Calculated properties

The Ti$_{B}$ defect in cubic BN (spin-1/2 center with net charge 0 and nearly D$_{2d}$ geometry) was studied in HSE, where its summed spin population Σρ(B) equals 0.07 electrons, its summed spin population Σρ(N) equals 0.08 electrons and its summed spin population Σρ(Ti) equals 0.85 electrons. Within HSE06 on r2SCAN+rVV10 geometries, ZrO$_{2}$, polar orthorhombic phase (Pca21) (in-plane lattice fixed to the polar phase's (011) plane at +2% biaxial strain, most stable orientation of this phase) (remark: not checked against measurements) is found to have an energy relative to the polar orthorhombic Pca2_1 film of 0.0 meV per formula unit. Within r²SCAN, the (V$_{O}$ + V$_{Zn}$) complex in wurtzite ZnO (spin magnetic moments of 1 and 0 μB in charge states +1 and 0, respectively) (remark: one charge would lose its carrier to a band; such values missed their lab check) is found to have a 0 K emission peak width (FWHM) for capture of a CBM electron by the +1 charge state of 0.30 eV. Within r2SCAN-D4/SMD//B3LYP-D4, the aqueous cleavage of the Si-Si bond of Si(OH)F-Si on an edge of a ten-atom cage cut from silicon and capped with H, as on a (100) face (a cluster model of silicon) by water (helped by H3PO4) (3 further explicit waters, etchant at 1 mol/L, associative path) (remark: this method missed its lab check) is found to have a ΔG$_{RC}$ relative to isolated reactants (T = 25 °C) of 4.7 kJ/mol, a Gibbs free energy of the first intermediate (adduct) relative to the separated reactants at 25 °C of 75.0 kJ/mol, a Gibbs energy change from the separated reactants to transition state 2 (Si–Si bond scission) at 25 °C of 80.5 kJ/mol, a G$_{rel}$ of intermediate 2 after bond scission and attachment of a new group to the center (25 °C, reference: separated reactants) of 56.3 kJ/mol, a Gibbs free energy of TS3 (H transfer) relative to the separated reactants at 25 °C of 56.2 kJ/mol and a Gibbs energy ΔG of the post-reactive complex relative to the reactants at infinite separation (25 °C) of -64.4 kJ/mol. The (Y$_{Al}$ + Y$_{Al}$) complex in alpha-Al$_{2}$O$_{3}$ (R$\bar{3}$c) (energetically preferred configuration in each charge state) was studied in r²SCAN (remark: the supercell may bias an open shell's anisotropy; not checked against measurements), where its algebraically smallest eigenvalue of P$_{ij}$, the elastic dipole tensor, in the -1 charge state with E$_{F}$ at the valence-band edge (positive if the crystal expands) equals 28.5 eV, its median eigenvalue of P$_{ij}$ for q = -1 and E$_{F}$ = E$_{v}$ (positive = lattice expansion) equals 51.9 eV and its most positive principal value of the elastic dipole tensor for charge state -1, Fermi level pinned at the VBM (positive for an expansive defect) equals 60.2 eV. An O atom (bonded to 1 In and 3 Zn; 3.56 Å from the defect) at interstitial H (charge -1; as a hydroxyl; nearest metals Zn at 2.5 Å, Zn at 2.7 Å, In at 2.8 Å, Zn at 2.8 Å and In at 3.1 Å) in amorphous oxide of In and Zn in the atomic ratio 1:2 was studied in LAK on r2SCAN geometries (remark: such values missed their lab check; a learned potential made the glass; it may ionize in a larger cell; metals trap two of the electrons, and in HSE06 such forms are almost never as stable as charge +1; includes a lasting rearrangement of the glass; the sign means little, as η is near 1), where its NQCC C_Q for ¹⁷O equals -2.79 MHz. one adsorbed Mn atom on an Mo(211) substrate was studied in r2SCAN+rVV10 (remark: the slab's magnetism may be an artefact), where its place-exchange energy with a surface atom equals 0.605 eV. Within HSE06 (relaxed in HSE06), low-density amorphous InGaZnO$_{4}$ (mass density 5.53 g/cm³) containing an O_i defect (at a site where it rests at charge 0 as a peroxide ion, with O bonded to Zn at 1.98 Å, In at 2.17 Å, and O bonded to Ga at 1.99 Å, Zn at 2.05 Å, In at 2.57 Å, Fermi level at the conduction band minimum, against ½O2) (remark: a learned potential made the glass; not checked against measurements, and a related check on crystals missed; one site in one model) is found to have a defect formation energy E^f[X^q] for q = -2 of -0.92 eV. Within harmonic transition-state theory on RPBE//rev-vdW-DF2, scission of surface-bound Pt(CH$_{3}$)(CO) into surface-bound Pt(CO) and CH$_{3}$ on Pt(111) is found to have a log10(k$_{1}$/s⁻¹), forward step, T = 200 °C of 6.2, a log10(k$_{1}$/s⁻¹), forward step, T = 300 °C of 7.2, a log10(k$_{1}$/s⁻¹), forward step, T = 400 °C of 8.0 and a log₁₀(k_−1/s⁻¹), reverse step, per site with θ = 1 for each reacting adsorbate, T = 300 °C of 5.6. Within B3LYP-D4/C-PCM, TS1, in water, for the HF$_{2}$⁻ anion, accompanied by NH$_{4}$⁺, cleaving the Si-N bond of Si(CH$_{2}$SiH$_{3}$)(OH)$_{2}$-NHSiH$_{3}$ (SiCN cluster model) (3 further explicit waters, etchant at 1 mol/L, its parts already together, associative path; at this point: Si-F forms) is found to have a silicon–nitrogen separation along the bond to the leaving group of 1.888 Å, a magnitude of the imaginary vibrational frequency of 143 cm⁻¹, an interatomic distance r(Si-F) for the developing bond of 2.444 Å and a ∠(incoming group···central atom–leaving group) of 166 deg. 4H-SiC:S (P63mc, [S] = 1.3×10²¹ cm⁻³, 2.78% of Si sites) (neutral charge state, periodic dopant images, hexagonal site coordinated by 4 C, cell held at the pristine r2SCAN lattice, point symmetry m (Cs), SOC neglected) was studied in HSE06 on r2SCAN geometries (remark: not checked against measurements; another form is close in energy, and other methods may prefer it), where its doping shift of the fourth-lowest component of the split conduction band edge equals 0.612 eV and its spectral weight fraction of the fourth-lowest component of the split conduction band edge equals 13 %. Within HSE06 on r2SCAN geometries, a metal with a share of the trapped electrons at an O vacancy holding one H (charge -1; with two electrons trapped on metals) in amorphous oxide of In and Ga in the atomic ratio 1:1 (remark: such values missed their lab check; a learned potential made the glass; some sites may ionize in a larger cell; some sites aren't minima in HSE06; some sites include a lasting rearrangement of the glass; most sites are probably less stable than at charge +1) is found to have a mean absolute ⁷¹Ga quadrupolar coupling constant C_Q over 24 sites where that atom is Ga of 23.6 MHz, a magnitude of the weakest ⁷¹Ga NMR quadrupolar coupling C_Q among 24 such Ga sites of 12.7 MHz, a maximum absolute ⁷¹Ga quadrupolar coupling constant C_Q among 24 sites where that atom is Ga of 54.1 MHz, a standard deviation (1σ) of the magnitude of the ⁷¹Ga quadrupolar coupling constant C_Q over 24 sites where that atom is Ga of 9.0 MHz, a mean magnitude of the ⁷¹Ga quadrupole coupling constant C_Q over the 15 sites bonded to 3 O of 24.3 MHz and a mean magnitude of the ⁷¹Ga quadrupole coupling constant C_Q over the 6 sites bonded to 4 O of 19.2 MHz. The H$_{i}$ defect in zinc-blende GaSb (F$\bar{4}$3m) (charge +1, atom: Ga with 1 H at 1.81 Å and 3 Sb at 2.62 Å, 1.8 Å from the defect) was studied in HSE06 ΔSCF on r2SCAN geometries (remark: such values missed their lab check, which had only other elements; one k-point can split like atoms by about 0.3 eV), where its Ga 2p core-level binding energy shift from the defect-free crystal equals 0.63 eV. Within r2SCAN+rVV10 with HSE06 band edges, the Al$_{i}$ defect in alpha-GeTe (R3m) (chemical potentials referenced to the elemental phases) (remark: a lower state may be missing; the guest may have taken a host atom's site; not checked against measurements) is found to have a formation energy for E$_{F}$ in the middle of the band gap of 1.24 eV and a defect charge state q (E$_{F}$ at midgap) of -1 e. Within HSE06 ΔSCF on r2SCAN+rVV10 geometries, an F atom (in C4F3; bonded to C; F-C 1.33 Å) of reacted hexafluorobutadiene (split into 3 × F (on La) and C4F3 (on La and O)) on pristine (0001) facet of hexagonal-phase La$_{2}$O$_{3}$ (surface coverage 0.83 nm⁻²) (remark: its lab check passed, but had no case like this; other products may be lower; a little less sure, as it converged slowly) is found to have a BE(F 1s) relative to E$_{vac}$ of the surface prior to adsorption (single-line experimental calibration) of 692.82 eV. Within harmonic transition-state theory on r2SCAN+rVV10//rev-vdW-DF2, SiH$_{2}$I$_{2}$(ads) → SiHI$_{2}$(ads) + H(ads) on Ti$_{5}$Si$_{3}$(0001) with mixed Si/Ti termination (remark: the same calculation in rev-vdW-DF2 missed its lab check on barriers; run without spin, with rev-vdW-DF2's change with spin added; the program warned about an electronic state; an adsorbate has partly split; the barrier may be too low, as DFT didn't follow the whole path; it probably has a faster way to split) is found to have a log10(k$_{1}$/s⁻¹), forward step, T = 200 °C of 8.5, a log10(k$_{1}$/s⁻¹), forward step, T = 300 °C of 9.3 and a log10(k$_{1}$/s⁻¹), forward step, T = 400 °C of 9.8.